Computed values

MgZrIrIn (space group F-43m) by r2SCAN → electron effective mass m* 1.06 mₑ
manganese hexafluorotitanate (space group P-1), ε_biax = -3% in the (010) plane, all other strains zero by HSE12s (remark: doubtful) → electron effective mass m* 6.41 mₑ
ordered GaSi0.5Ge0.5O3 (space group P31m), P = 6 GPa by HSE06 → electron effective mass m* 0.35 mₑ
KAg3CdC6N6 (space group P312) by r2SCAN → electron effective mass m* 0.57 mₑ
ordered Ga0.5Al0.5N (space group Cm), (100)-plane biaxial strain: +1.5% by AM05 → electron effective mass m* 0.24 mₑ
Al7Sb5As2 (space group R3m) by TASK → electron effective mass m* 0.25 mₑ
C3H6N10O3 (space group P1), P = 4 GPa by PBEsol+D3(BJ) (remark: doubtful) → electron effective mass m* 4.75 mₑ
BaSr2Mg3O6 (space group C2) by HSE06 → electron effective mass m* 0.41 mₑ
Lu2AlNbO7 (space group Cm), ε_biax = +1.6% in the (001) plane, all other strains zero by LAK (remark: doubtful) → electron effective mass m* 2.88 mₑ
K2Al2Se3S (space group Pm) by PBEsol → electron effective mass m* 0.31 mₑ
C50H48N6S2 (space group P-1) by LDA → electron effective mass m* 2.13 mₑ
C2H2N6O4 (space group P21/c), at 2 GPa by EV93 (remark: doubtful) → electron effective mass m* 6.55 mₑ
indium niobate (space group P2/c), (001)-plane biaxial strain: +1% by AM05 → electron effective mass m* 1.04 mₑ
Al4NP2As (space group P3m1) by r2SCAN (remark: doubtful: the gap is so narrow that the bands may be inverted) → electron effective mass m* 0.19 mₑ
H8N2ClF (space group F-43m), P = 2.5 GPa by HSE06 → electron effective mass m* 0.44 mₑ
ordered In0.4Al0.2Ga0.4P0.8As0.2 (space group Cm), uniaxially strained by +1.2% along [100] by PBEsol → electron effective mass m* 0.09 mₑ
51R-silicon carbide (space group R3m), uniaxially strained by +1.2% along [0001] by r2SCAN (remark: doubtful: the result may have an error that comes from the set-up or the analysis) → electron effective mass m* 0.57 mₑ [expt.: unstrained SiC (alpha, wurtzite, P63mc): electron mass = 0.6 m_e (300 K)]
ordered Mg0.75Hg0.25S0.75Se0.25 (space group Amm2), cell parameters taken from Cd3HgS3Se by r2SCAN → electron effective mass m* 0.20 mₑ
Cd8SeS3Te4 (space group C2), on the lattice of Hg8SeS3Te4 by r2SCAN → electron effective mass m* 0.10 mₑ
C6H2Br4 (space group P21/c), on the lattice of C6H2Cl4 by LDA (remark: doubtful) → electron effective mass m* 2.26 mₑ
MgHg2S3 (space group Cc) by r2SCAN → electron effective mass m* 0.14 mₑ
TiGe2O6 (space group P-31m), cell parameters taken from ZrGe2O6 by r2SCAN → electron effective mass m* 1.56 mₑ
YAgSSe (space group P2_1) by optB88-vdW → electron effective mass m* 0.39 mₑ
carbon ditelluride (space group Pbcn), (001)-plane biaxial strain: +1.2% by HSE06+D3 (remark: doubtful) → electron effective mass m* 0.77 mₑ
CaTeF6 (space group C2/m) by PBEsol (remark: doubtful) → electron effective mass m* 1.20 mₑ
C14H8Se2 (space group P2_1/c) by r2SCAN → electron effective mass m* 2.16 mₑ
RbKAgAs (space group P2_1/m) by PBEsol → electron effective mass m* 0.28 mₑ
okayamalite (Ca2B2SiO7), uniaxially strained by -2% along [100] by LDA → electron effective mass m* 0.61 mₑ
ordered LiAl0.5Ga0.5SeTe (space group P1) by r2SCAN (remark: doubtful) → electron effective mass m* 0.32 mₑ
Ga7P6Sb (space group R3m) by r2SCAN (remark: doubtful: the gap is so narrow that the bands may be inverted) → electron effective mass m* 0.20 mₑ
C4H12I4N2 (space group P-1) by TASK (remark: doubtful) → electron effective mass m* 2.09 mₑ
cadmium metasilicate (space group P2_1/c) by mTASK → electron effective mass m* 0.42 mₑ